Computed values

NaSm3GeS7 (P63), at a temperature of 600 K by r2SCAN meta-GGA → lattice thermal conductivity (a) 1.1 W/(m K), lattice thermal conductivity (b) 1.1 W/(m K), lattice thermal conductivity (c) 1.4 W/(m K)
cadmium selenide (R3m), p-type conduction by r2SCAN with spin–orbit coupling (remark: The undoped crystal's own electrons and holes change the coefficient by 10 μV/K or more up to 10¹⁸ per cm³ at 900 K, and the second set's often at heavier doping and lower temperature too. Those values hang on the gap, and on giving electrons and holes the same relaxation time. r2SCAN usually makes a gap too narrow. HSE06 gives these bands a gap of 1.44 eV) → Seebeck coefficient at 900 K (doping 1e+18 per cm³) 642 μV/K, Seebeck coefficient at 900 K (doping 1e+19 per cm³) 472 μV/K, Seebeck coefficient at 900 K (doping 1e+20 per cm³) 279 μV/K, Seebeck coefficient at 900 K (doping 1e+21 per cm³) 122 μV/K
NaBaBi (P-62m) by HSE06 hybrid DFT → electronic permittivity 9.62, refractive index 3.10, birefringence 0.034, reflectance below the gap 0.263, electronic polarisability 19.4 Å³ per formula unit
Au3In2 (P-3m1), In 3d, reference: indium, in space group 139 by r2SCAN meta-GGA → binding energy from the Fermi level 444.03 eV, binding energy shift 0.13 eV, initial state part of the shift 0.06 eV, screening part of the shift 0.08 eV
BaZn2As2 (Fddd), at 300 K by r2SCAN+rVV10 → median free path (heat carriers) 14 nm, median speed (heat carriers) 1.9 km/s, median lifetime (heat carriers) 6.6 ps
BaCaAs2 (P-6m2) by r2SCAN+rVV10 → mean on site force constant (Ba) 68 N/m, mean on site force constant (Ca) 80 N/m, mean on site force constant (As) 89 N/m
Mg2Pd (Fd-3m) by r2SCAN meta-GGA → plasma energy 4.4 eV, root mean square Fermi speed 0.60 ×10⁶ m/s, coupling weighted logarithmic mean phonon energy 15 meV, coupling weighted root mean square phonon energy 20 meV, lambda times mean square phonon energy 110 meV², phonon energy below which half of lambda lies 14 meV
Pt5TlSi (P4/mmm) by r2SCAN meta-GGA → plasma energy 4.6 eV, root mean square Fermi speed 0.54 ×10⁶ m/s, coupling weighted logarithmic mean phonon energy 9.1 meV, coupling weighted root mean square phonon energy 13 meV, lambda times mean square phonon energy 60 meV², phonon energy below which half of lambda lies 8.7 meV
Ti5Ge3N (P63/mcm) by r2SCAN meta-GGA → superconducting temperature at other mu star (0.10) 0.66 K, superconducting temperature at other mu star (0.16) 0.00 K
SrZn2O3 (Immm) by r2SCAN meta-GGA → mean on site force constant (Sr) 99 N/m, mean on site force constant (Zn) 162 N/m, mean on site force constant (O) 144 N/m
TiTaVO6 (P42nm) by r2SCAN+U → mean on site force constant (Ti) 280 N/m, mean on site force constant (Ta) 406 N/m, mean on site force constant (V) 286 N/m, mean on site force constant (O) 212 N/m
CuGaI4 (I-4) by r2SCAN+rVV10 and r2SCAN → strongest infrared line 213 cm-1, strongest infrared line's intensity 208 km/mol, total infrared intensity 432 km/mol, highest polar longitudinal frequency 226 cm-1
InGeS3 (C2/m), electrons by HSE06 with spin–orbit coupling → highest power factor over relaxation time (300 K) 8.4 ×10¹⁰ W/(m K² s), highest power factor over relaxation time (600 K) 23 ×10¹⁰ W/(m K² s), highest power factor over relaxation time (900 K) 37 ×10¹⁰ W/(m K² s)
CuAl2-type iron distannide, at a temperature of 300 K by r2SCAN meta-GGA → frequency below which heat is carried (50%) 53 cm-1, frequency below which heat is carried (90%) 139 cm-1
MgNiP2O7 (C2) by PBEsol+U → largest shear thickness coupling k2 3.4 %, largest clamped film e31f 0.68 C/m², largest harvesting figure 4.3 GPa
pucherite (bismuth vanadate) by HSE06 hybrid DFT → electronic permittivity 5.22, refractive index 2.28, birefringence 0.060, reflectance below the gap 0.153, electronic polarisability 11.1 Å³ per formula unit; vs observed: refractive index = 2.41 (pucherite, orthorhombic, at 671 nm, least principal value, lithium line)
CaSc2MoO6 (P1) by r2SCAN+U and HSE06 → electronic permittivity 4.26, ionic permittivity 12.0, refractive index 2.06, birefringence 0.095, reflectance below the gap 0.120, electronic polarisability 15.3 Å³ per formula unit
CuScZrSe4 (Imma), n-type carriers by HSE06 with spin–orbit coupling → highest power factor over relaxation time (with a coefficient of at least 100 microvolt per K, 300 K) 1.7 ×10¹⁰ W/(m K² s), highest power factor over relaxation time (with a coefficient of at least 100 microvolt per K, 600 K) 6.1 ×10¹⁰ W/(m K² s), highest power factor over relaxation time (with a coefficient of at least 100 microvolt per K, 900 K) 30 ×10¹⁰ W/(m K² s)
anti-Ruddlesden–Popper Ca4As2O by HSE06 with spin–orbit coupling → undoped Seebeck coefficient (a, 900 K) -518 μV/K, undoped Seebeck coefficient (c, 900 K) 140 μV/K
bilayer Ruddlesden–Popper La327 (Cmcm) by r2SCAN+U (remark: without LO-TO splitting) → highest zone-center phonon 614 cm⁻¹
AgGeSiP3 (Cm), at a temperature of 600 K by r2SCAN meta-GGA → lattice thermal conductivity within one 100 nm grain (a) 1.7 W/(m K), lattice thermal conductivity within one 100 nm grain (b) 4.4 W/(m K), lattice thermal conductivity within one 100 nm grain (c) 1.7 W/(m K)
AgCuHgSiSe4 (I-4), n-type carriers by HSE06 with spin–orbit coupling → Seebeck coefficient at 900 K (doping 1e+18 per cm³) -362 μV/K, Seebeck coefficient at 900 K (doping 1e+19 per cm³) -196 μV/K, Seebeck coefficient at 900 K (doping 1e+20 per cm³) -106 μV/K
CaMg3O4 (Pmmm), at 300 K by r2SCAN meta-GGA → lattice thermal conductivity within one 100 nm grain (a) 9.1 W/(m K), lattice thermal conductivity within one 100 nm grain (b) 5.9 W/(m K), lattice thermal conductivity within one 100 nm grain (c) 5.8 W/(m K)
MnCrSbF6 (C2/c) by r2SCAN+U → highest phonon frequency 537 cm-1, highest longitudinal phonon frequency at gamma 537 cm-1